DFT results

| Crystal | Space group | Theory | Remark | Enthalpy of mixing ΔH_mix from the P-6m2 end members SrAuSb and CaAuSb [meV/atom] |
|---|---|---|---|---|
| SrCaAu2Sb2 | Cm | DFT-PBEsol | doubtful: the cell and its end members may not have kept one structure | 6.890 |